Within DFT (r2SCAN), Ir$_{2}$CoGa [Fm-3m] is found to have a CIELAB lightness L* of 79, a redness (a*) of -1, a b* value of 1 and a chroma C* of 2.
Within DFT (r2SCAN), NiV$_{2}$S$_{4}$ [Fd-3m] is found to have a CIELAB lightness L* of 65, a redness (a*) of 3, a b* value of -2 and a chroma C* of 3.
MgPd3B [C2] was studied in DFT (r2SCAN), where its CIELAB lightness L* equals 79, its redness (a*) equals 1, its b* value equals 5 and its chroma C* equals 5.
Mg$_{4}$Ga$_{2}$Sn$_{3}$ [P-1] was studied in DFT (r2SCAN), where its CIELAB lightness L* equals 87, its redness (a*) equals 0.00, its b* value equals -1 and its chroma C* equals 1.
Mg$_{6}$Ir$_{3}$Zn [C2/m] was studied in DFT (r2SCAN), where its CIELAB lightness L* equals 76, its redness (a*) equals 0.00, its b* value equals 2 and its chroma C* equals 2.
Within DFT (r2SCAN), Sc$_{8}$P$_{3}$NS$_{4}$ [R-3m] is found to have a CIELAB lightness L* of 56, a redness (a*) of -3, a b* value of -8 and a chroma C* of 8.
Within DFT (r2SCAN), HfZrCTe [P-3m1] is found to have a CIELAB lightness L* of 72, a redness (a*) of 4, a b* value of 9 and a chroma C* of 10.
Within DFT (r2SCAN), DyNiGe$_{2}$ [Cmcm] is found to have a CIELAB lightness L* of 74, a redness (a*) of 2, a b* value of 0.00 and a chroma C* of 2.
Sc$_{4}$HfP$_{5}$ [Immm] was studied in DFT (r2SCAN), where its CIELAB lightness L* equals 70, its redness (a*) equals -2, its b* value equals 0.00 and its chroma C* equals 2.
La$_{2}$Pd$_{9}$Ga [Cmmm] was studied in DFT (r2SCAN), where its CIELAB lightness L* equals 81, its redness (a*) equals 2, its b* value equals 3 and its chroma C* equals 3.
Within DFT (r2SCAN), Cu2Au8Zn3 [Cmmm] is found to have a CIELAB lightness L* of 90, a redness (a*) of 1, a b* value of 7 and a chroma C* of 7.
La$_{2}$IrZnC [P4/mmm] was studied in DFT (r2SCAN), where its CIELAB lightness L* equals 79, its redness (a*) equals 0.00, its b* value equals 9 and its chroma C* equals 9.
ScTiS [P4/nmm] was studied in DFT (r2SCAN), where its CIELAB lightness L* equals 69, its redness (a*) equals 0.00, its b* value equals -1 and its chroma C* equals 1.
Sc2MgCoC [P4/mmm] was studied in DFT (r2SCAN), where its CIELAB lightness L* equals 74, its redness (a*) equals 2, its b* value equals -4 and its chroma C* equals 4.
Within DFT (r2SCAN), Ba$_{2}$Pt$_{2}$GaSn$_{3}$ [Cm] is found to have a CIELAB lightness L* of 72, a redness (a*) of 1, a b* value of 1 and a chroma C* of 2.
Within DFT (r2SCAN), B2 TiCo [Pm-3m] is found to have a CIELAB lightness L* of 75, a redness (a*) of 2, a b* value of -6 and a chroma C* of 6.
Within DFT (r2SCAN), Ca$_{2}$Zn$_{4}$Al$_{3}$ [Cmce] is found to have a CIELAB lightness L* of 87, a redness (a*) of 0.00, a b* value of 3 and a chroma C* of 3.
Within DFT (r2SCAN), Sc$_{5}$CO$_{5}$ [C2/m] is found to have a CIELAB lightness L* of 41, a redness (a*) of -3, a b* value of -15 and a chroma C* of 16.
SrAgAu [P-6m2] was studied in DFT (r2SCAN), where its CIELAB lightness L* equals 81, its redness (a*) equals -5, its b* value equals -4 and its chroma C* equals 6.
Within DFT (r2SCAN), ordered CuSe$_{0.5}$S$_{0.5}$ [I-42d] is found to have a CIELAB lightness L* of 88, a redness (a*) of -2, a b* value of 59 and a chroma C* of 59.
Within DFT (r2SCAN), ZnZr$_{4}$N$_{3}$ [P6$_{3}$/mmc] is found to have a CIELAB lightness L* of 82, a redness (a*) of -5, a b* value of 2 and a chroma C* of 6.
Within r²SCAN+rVV10, Sr$_{2}$Ge$_{2}$Bi [P4/mbm] is found to have a CIELAB lightness L* of 79, a redness (a*) of -4, a b* value of 2 and a chroma C* of 5.
AuSnSb$_{2}$ [Cmmm] was studied in r²SCAN+rVV10, where its CIELAB lightness L* equals 95, its redness (a*) equals 0.00, its b* value equals 1 and its chroma C* equals 1.
Mg$_{6}$AuGa$_{2}$ [Immm] was studied in DFT (r2SCAN), where its CIELAB lightness L* equals 76, its redness (a*) equals 17, its b* value equals -9 and its chroma C* equals 19.